Calculated properties

We ran PBEsol+SOC on ZrNbC2 [P4/mmm] and found that its density of states within about 0.2 eV of the Fermi energy is 0.322 states/eV per atom and its mean Fermi speed is 6.582 10⁵ m/s.
We ran r2SCAN on RuNi3Ge2Si2 [Amm2] (+1% uniaxial strain along [010]) and found that its density of states within about 0.2 eV of the Fermi energy is 0.180 states/eV per atom, its E_strain is 0.230 meV per atom and its uniaxial stress (tension positive) is 0.935 GPa.
When Cr4NbGa3 [I4/mmm] is calculated with PBEsol, the density of states within about 0.2 eV of the Fermi energy is 0.677 states/eV per atom, the degree of spin polarisation around EF is 15.01 % and the maximum local spin moment is 2.131 μ_B.
We ran HSE12s on WGe2 [I4/mmm] (+2.4% biaxial strain in the (110) plane, other dimensions held) and found that its density of states within about 0.2 eV of the Fermi energy is 0.147 states/eV per atom, its E_strain is 26.72 meV per atom and its mean in-plane normal stress in the tension-positive convention is 11.21 GPa.
We ran BEEF-vdW on TiPtNiZn [I-4m2] and found that its density of states within about 0.2 eV of the Fermi energy is 0.660 states/eV per atom and its mean Fermi speed is 1.616 10⁵ m/s.
We ran TM on Sc3HfN4 [Cmmm] and found that its density of states within about 0.2 eV of the Fermi energy is 0.141 states/eV per atom.
When La2PdCuGe2 [P-6m2] (on the lattice of La2NiCuGe2) is calculated with r2SCAN (remark: doubtful: the average over energy may be far from the value at the Fermi level itself, and can even change the other way), the density of states within about 0.2 eV of the Fermi energy is 0.346 states/eV per atom.
When Rh5Ni [P-3m1] is calculated with HSE06, the density of states within about 0.2 eV of the Fermi energy is 0.700 states/eV per atom, the degree of spin polarisation around EF is 10.12 % and the maximum local spin moment is 1.323 μ_B.
We ran PBEsol+SOC on VCo2Ge [Fm-3m] and found that its density of states within about 0.2 eV of the Fermi energy is 1.212 states/eV per atom, its maximum local spin moment is 0.976 μ_B and its max. abs. orbital moment on a single atom is 0.026 μ_B.
When Ni7Mg [Fm-3m] (+1% biaxial strain in the (001) plane, other dimensions held) is calculated with WC, the density of states within about 0.2 eV of the Fermi energy is 1.254 states/eV per atom, the degree of spin polarisation around EF is -66.11 % and the maximum local spin moment is 0.529 μ_B.
We ran vdW-DF2 on ScZrBi [I4/mmm] (-4.5% biaxial strain in the (110) plane, other dimensions held) and found that its density of states within about 0.2 eV of the Fermi energy is 1.176 states/eV per atom, its E_strain is 60.08 meV per atom and its mean in-plane normal stress in the tension-positive convention is -9.115 GPa.
We ran HSEsol on Au4Cu3 [Immm] and found that its density of states within about 0.2 eV of the Fermi energy is 0.190 states/eV per atom.